thermal ALD of Ru on Ru(0001) from Ru(Me-amd)2(CO)2, then O2, then CH3OH, doses: 10 Pa for 2 s then 100 Pa for 10 s then 100 Pa for 10 s, with 5 s purges, Me-amd: N,N'-dimethylacetamidinate / a mean-field microkinetic model on optB88-vdW//rev-vdW-DF2 (worse than guessing on published processes) (remark: this model missed its lab check; the model has no sink for the precursor's carbon, so any that stays limits growth; no growth of Ru, with solid RuO2 favoured; that may be false, as this functional puts deposition too far uphill) / net growth per cycle (GPC) of Ru at 100 °C 0.00 atoms/nm²